Computed values

When Sr2NiHfO6 (space group #225) is calculated with r2SCAN+U, the dE_g/dP is 26.0 meV/GPa, the theoretical ∂Eg/∂(ln V) is -4.69 eV, the theoretical direct band gap deformation potential ∂Eg,dir/∂ln V is -4.70 eV and the modulus of hydrostatic compression is 180 GPa.
We ran r2SCAN meta-GGA on KN5 (space group Pnma) and found that its dE_g/dP is -26.2 meV/GPa, its theoretical ∂Eg/∂(ln V) is 0.46 eV, its theoretical direct band gap deformation potential ∂Eg,dir/∂ln V is 0.40 eV and its modulus of hydrostatic compression is 17.4 GPa.